Calculated properties

an unsupported (210) nanosheet comprising 3 cationic layers of antipolar Pbca-HfO<sub>2</sub> (indexed with a = 10.0 Å, b = 5.2 Å, c = 5.0 Å, no adsorbates) was studied in HSE06 on r2SCAN+rVV10 geometries (remark: not checked against measurements; it may have no barrier to the lower form; only metastable), where its E<sub>surf</sub> (mean of both faces) equals 1.87 J m-2, its energy difference E − E<sub>m</sub> (m: bulk monoclinic P21/c phase) equals 1470.6 meV per cation and its absolute electrostatic potential energy difference between the vacuum regions on either side of the slab equals 0.03 eV.